First-principles data

Q: What does PBEsol give for a LiZrSe2(10-10) slab [No. 164] (9.6 Å film)?
A: The density of states within about 0.2 eV of the Fermi energy is 0.350 states/eV per atom.

Task: estimate the EAM (force field) result for Ta2Mo3 [No. 166] (remark: without LO-TO splitting).
Answer: highest-frequency Γ mode without LO–TO splitting 237 cm-1